Simulation summary

- Ag3Te (Pm-3m): r2SCAN unit cell dimension a 4.317 Å, crystal density 9.311 g cm⁻³, average nearest-neighbor distance 3.053 Å, minimum interatomic distance 3.053 Å
- CeFe4B4 (P42/n, #86), point defect Os_Fe, 6.25% Os substitution: r2SCAN unit cell dimension a 7.005 Å, c 3.799 Å, mean distance between the dopant and its 4 nearest neighbours 2.102 Å, relative change in volume per atom 1.706 %
- SrAu2Ge2 (Fmmm, #69): PBEsol unit cell dimension a 6.390 Å, unit-cell edge length b 6.379 Å, c 10.35 Å, crystal density 9.865 g cm⁻³, average nearest-neighbor distance 2.737 Å, avg. distance from Sr to its 16 NNs 3.432 Å [measured: SrAu2Ge2 (ThCr2Si2 type, I4/mmm): density 9.89 g/cm³ (X-ray density, X-ray diffraction)]
- CuPbAsO4 (P-1): r2SCAN unit cell dimension a 4.866 Å, unit-cell edge length b 5.845 Å, c 7.989 Å, crystal density 6.340 g cm⁻³, average nearest-neighbor distance 1.811 Å, minimum interatomic distance 1.682 Å
- CsKNaP (P-3m1, #164): r2SCAN unit cell dimension a 5.224 Å, c 11.85 Å
- Ba2Cu2SSe2 (C2/m, #12), point defect Ni_Cu, 1 in every 8 substituted: r2SCAN unit cell dimension a 12.28 Å, unit-cell edge length b 4.186 Å, c 7.775 Å, mean distance between the dopant and its 6 nearest neighbours 2.550 Å, relative change in volume per atom -0.198 %
- Ca3Ga4Al2 (C2/m): r2SCAN unit cell dimension a 10.97 Å, unit-cell edge length b 4.389 Å, c 8.646 Å
- Sr4PbSe5 (I4/m, #87): HSE06 unit cell dimension a 9.895 Å, c 6.244 Å